2-atom Ag cluster on the clean TiSi2 (C54) (001) surface, putative ground state, reactive adsorption included by r2SCAN+rVV10 (remark: may include a change of the surface itself; it reacts with the surface, and a lower structure may well be missing; the thin slab distorts; the surface is metastable, as it has a lower form) => min. d(Ag–Ag), intracluster 2.87 Å, nearest-neighbor distance to a surface Si atom 2.46 Å, sum of the Bader charges of the cluster atoms -0.66 e, net spin magnetization of the cluster by Hirshfeld partitioning 0.0 Bohr magnetons, E_adh (vs. isolated cluster at its as-adsorbed geometry, positive if bound) 4.07 eV